crystal  space group  case  functional  remark  result
Hf2ZrCN2  Immm  -  DFT-PBEsol  -  bulk modulus 268 GPa
Sc2InN3  Pmmn  (100) surface, 9.6 Å film  BEEF-vdW  -  ionization potential 4.3 eV
CaIrO3  Cmcm  Sb substituting for Ir, 1 in 6  SG4  doubtful: it includes the strain energy of another functional's geometry  ΔE_sub -2.5 eV
ZrSe5  Cmcm  sheet, 1 layer  r²SCAN+D3(BJ)  -  energy of cleavage 0.3 J/m^2
Fe2CoNi3  P-3m1  (11-20) surface, 7.4 Å film  DFT-HSE06  -  calculated band gap 0.0 eV
Mn2CrGeN  I4/mcm  -  DFT-HSE06  -  calculated band gap 0.0 eV
Al5NAs4(010) surface  Cm  5.8 Å film  r²SCAN+D4  -  ionization potential 5.5 eV
HfTaS2Te2  P3m1  neutral missing Hf atom, 24-atom cell  N12  -  average DOS within approximately ±0.4 eV of the Fermi level 0.511 states/eV per atom
ZrMoSi4C6  Pmm2  Sc dopant on a Zr site, 1 in 4  OFR2  doubtful: it includes the strain energy of another functional's geometry  ΔE_sub -0.1 eV
Y4SnPTe2  P2/m  -  DFT-HSE06  -  average DOS within approximately ±0.4 eV of the Fermi level 0.257 states/eV per atom
Ga3Al3PAs5  Pmm2  Zn substituting for Ga (next to 3 As and 1 P), 1 in 6  DFT (LDA)  -  calculated largest spacing between adjacent energy levels near the Fermi level 1.077 eV; calculated electronic gap between occupied and empty levels 0.000 eV
BaSrCdHg3  R3m  -  DFT-r2SCAN  -  D_calc 8.975 g/cm³; ⟨d_NN⟩ 3.244 Å; a-axis length 6.374 Å; unit cell dimension c 14.81 Å; average distance between Hg and its 6 nearest neighbours 3.151 Å; average distance between Cd and its 6 nearest neighbours 3.079 Å
MgI2  R-3m  sheet, 3 layers  PET-OMat-S+D3(BJ) (machine-learned potential)  -  energy of cleavage 0.2 J/m^2
ceria (CeO2)  Fm-3m  Nb substituting for Ce, 1 in 8  DFT (LDA)  -  net μ_spin per cell 1 Bohr magnetons; maximum local spin moment 0.164 Bohr magnetons
YMoN3(100) surface  Ama2  5.6 Å film  r²SCAN+SOC  doubtful: it includes the strain energy of another functional's geometry  surface energy 1.4 J/m^2
Nb10Si6C  P-31m  neutral missing Nb atom (site 2 of 3), 34-atom cell  rMS-RPBEl  -  average DOS within approximately ±0.4 eV of the Fermi level 0.451 states/eV per atom
Ca2MnSbO6  C2/m  neutral Mn antisite on the Ca site, 40-atom cell  TASK  not the ground state  net μ_spin per cell 21 Bohr magnetons; maximum local spin moment 4.648 Bohr magnetons
BaSr4Ca8  C2/m  -  optB88-vdW  doubtful: it includes the strain energy of another functional's geometry  E_f 0.0 eV atom⁻¹
SrCaCu2O4  I4/mmm  -  PET-OMAD-S (machine-learned potential)  -  bulk modulus 128 GPa
WGe2 (tungsten digermanide)  I4/mmm  Sc dopant on a W site, 1 in 9  DFT-HSE06  -  average DOS within approximately ±0.4 eV of the Fermi level 0.207 states/eV per atom
Fe2Ge  -  (10-10) slab, about 11 Å thick, with Ni for the outermost Fe  DFT-PBEsol  -  magnetic moment per atom 1.2 μB per atom
Cd5HgSSe5  R3  Sb dopant on a Se site (site 2 of 3), 1 in 20  DFT-HSE06  -  calculated largest spacing between adjacent energy levels near the Fermi level 0.766 eV; calculated electronic gap between occupied and empty levels 0.766 eV; net μ_spin per cell 1 Bohr magnetons; maximum local spin moment 0.393 Bohr magnetons
V13W3  Amm2  Mo dopant on a W site (next to 12 V and 2 W), 1 in 6  DFT-HSE06  doubtful: it includes the strain energy of another functional's geometry  ΔE_sub -0.2 eV
LiHfPtAl  F-43m  -  DFT-r2SCAN  -  a-axis length 6.290 Å